1. Al₄CoCa₃O₁₀ [Pca2₁, #29]: r2SCAN+U cobalt 3d occupation number per atom 7.2, Co 3d-band center vs. VBM (occupied states) -2.53 eV, aluminum 3p occupation number per atom 0.7, Al 3p-band center vs. VBM (occupied states) -4.27 eV, oxygen 2p occupation number per atom 5.3, O 2p-band center vs. VBM (occupied states) -3.20 eV
2. Sn₃In [Immm, #71]: r²SCAN tin 5p occupation number per atom 2.4, EF-referenced center of mass of the occupied Sn 5p partial DOS -3.09 eV
3. InZnPd₂ [Fm3̄m, #225]: r²SCAN indium 5p occupation number per atom 2.5, EF-referenced center of mass of the occupied In 5p partial DOS -3.64 eV
4. La₂CP [P1, #1]: r²SCAN lanthanum 5d occupation number per atom 2.0, EF-referenced center of mass of the occupied La 5d partial DOS -2.69 eV, lanthanum 4f occupation number per atom 0.2, EF-referenced center of mass of the occupied La 4f partial DOS -1.98 eV, carbon 2p occupation number per atom 3.0, EF-referenced center of mass of the occupied C 2p partial DOS -4.01 eV